Formula & Space group & Theory & Net magnetic moment [μB/atom] \\
\hline
CsZnAlF$_6$ & Imma, #74 & r²SCAN+rVV10 & 0.00 \\